Simulation summary

| Compound | Space group | System | Method | Remark | Result |
|---|---|---|---|---|---|
| non-crystalline In–Ga–Zn oxide with [In]:[Ga]:[Zn] = 10:1:1 | - | O atom (bonded to 3 In; 2.09 Å from the defect) at interstitial H (charge -1; as a hydroxyl; nearest metals Zn at 2.5 Å, In at 2.6 Å, In at 2.6 Å, In at 3.0 Å and In at 3.3 Å) | r²SCAN | such values missed their lab check; a learned potential made the glass; it may ionize in a larger cell; metals trap two of the electrons, and in HSE06 such forms are almost never as stable as charge +1 | quadrupole coupling C_Q of ¹⁷O 3.61 MHz; field-gradient asymmetry η 0.48 |
| β-Si3N4 | P63/m | B on Si's site next to interstitial H, net spin 0 μB at charge 0 and 1 μB at charge -1, in a metastable form at charge -1 | HISS | it has rearranged away from the named sites; one charge is never the lowest (negative U); one vibration describes it poorly; such values missed their lab check | Huang Rhys factor (charge 0, from the geometry of charge -1) 16; effective phonon energy (charge 0, along the 0/-1 configuration coordinate) 98 meV; Huang Rhys factor (charge -1, from the geometry of charge 0) 11; effective phonon energy (charge -1, along the 0/-1 configuration coordinate) 103 meV; emission width at 0 K (hole capture at charge -1) 0.71 eV |